crystal	symmetry	case	theory	remark	result
Ag₃Sn	#139	-	LDA	-	average DOS within approximately ±0.2 eV of the Fermi level 0.297 states/eV per atom; mean Fermi velocity ⟨vF⟩ 9.000 10⁵ m/s
CaMgAu₂Ga	#119	-	BEEF-vdW	-	mean atomic volume 22.4 Å³ per atom
MgYAl	#194	-	GGA-PBEsol	-	formation energy -0.29 eV atom⁻¹
Sr₂Cr₃As₂O₂	#119	-3% biaxial strain in the (001) plane, other dimensions held	LDA	-	magnetic moment per atom 0.38 μB/atom
CaLiBi	#139	on the lattice of CaMgBi	r²SCAN	-	average nearest-neighbour interatomic distance 3.138 Å; mean distance between the lithium site and the 12 closest atoms 3.306 Å
Cs₃TaS₂Se₂	#42	+1% biaxial strain in the (001) plane	MACE-MPA-0 (machine-learned potential)	-	lowest Γ-point phonon frequency excluding acoustic modes (imaginary reported as negative) 28.44 cm-1
Be2Zn2TeSe3	Pm	-1% biaxial strain in the (100) plane	GGA-PBEsol	-	lowest Γ-point phonon frequency excluding acoustic modes (imaginary reported as negative) 50.81 cm-1; ⟨ε∞⟩ 7.178; zero-frequency electronic refractive index (directional average) 2.679
YNi₂Ga₂C	#123	-	HSE	-	second-order elastic constant C33 235.1 GPa; second-order elastic constant C44 85.94 GPa; ν (Hill average) 0.271; polycrystalline longitudinal sound velocity 5.919 km/s; transverse wave speed cT in a polycrystalline solid 3.318 km/s; Debye temperature from elastic constants 459.7 K
SrCa₂Ga₄	#71	+3.6% biaxial strain in the (001) plane	HSEsol	doubtful: differences from other cells or methods may come from unequal k-meshes, smearings or other settings; without LO-TO splitting	ω_max(Γ) 201 cm-1
VWO₅	#38	on the lattice of RuWO5	HISS	-	magnetic moment per atom 0.14 μB/atom
Cd₄SnSe₅	#139	+2% uniaxial strain along [110]	GGA-PBEsol	-	lowest Γ-point phonon frequency excluding acoustic modes (imaginary reported as negative) 28.12 cm-1
CGa₄Cl₆O	#160	-	HSE06+D3(BJ)	-	formation energy -0.88 eV atom⁻¹
Pb₃MgSe₂Te₂	#160	-1% biaxial strain in the (10-10) plane	GGA-PBEsol	-	lowest Γ-point phonon frequency excluding acoustic modes (imaginary reported as negative) 40.00 cm-1
CdSnSeO₆	#149	-	GGA-PBEsol	-	lowest Γ-point phonon frequency excluding acoustic modes (imaginary reported as negative) 100.6 cm-1
NaYO2	P63/mmc	+2% uniaxial strain along [11-20], other dimensions held	GGA-PBEsol	-	static dielectric constant 16.1
ordered Cs₀.₂₅K₀.₇₅H	#139	-	GGA-PBEsol	-	Debye temperature from elastic constants 238.7 K
ordered Ta₀.₅Nb₀.₅Co₃	#225	+1% biaxial strain in the (110) plane	HSE	-	mean atomic volume 11.7 Å³ per atom
AgTeF₆	#225	-	vdW-DF-cx	-	bulk modulus 46 GPa
CaLaAuIn	F-43m	-	MACE-MPA-0 (machine-learned potential)	-	bulk modulus 52 GPa
BaScSb	P4/nmm	-	PET-OMat-S (machine-learned potential)	-	lowest Γ-point phonon frequency excluding acoustic modes (imaginary reported as negative) 56.94 cm-1
KIrTe2	P-3m1	-	SevenNet-0 (machine-learned potential)	without LO-TO splitting	ω_max(Γ) 137 cm-1
Zr₃SSe₅	#156	-1% biaxial strain in the (0001) plane	r2SCAN+D3(BJ)	-	strain energy 2.296 meV per atom; mean in-plane stress (negative in compression) -1.495 GPa
Ag₂PbSnCl₆	#146	-	GGA-PBEsol	-	Hill shear modulus 3.89 GPa; isotropic Young's modulus in the Voigt–Reuss–Hill (VRH) scheme 11.17 GPa; second-order elastic constant C11 39.25 GPa; second-order elastic constant C12 33.91 GPa; second-order elastic constant C13 25.36 GPa; second-order elastic constant C33 27.96 GPa
TiPdGe	#189	+2.4% biaxial strain in the (0001) plane	SevenNet-0 (machine-learned potential)	without LO-TO splitting	ω_max(Γ) 218 cm-1